First-principles data

formula  space group  case  functional  E_f [eV atom⁻¹]
Li4AgAuSb2  P-4m2  1 + 1 superlattice  PET-MAD-S 1.6 (machine-learned potential)  -0.54
Ir2SnGe  P-6m2, hexagonal  periodic 1/1 multilayer  DFT-PBEsol  -0.21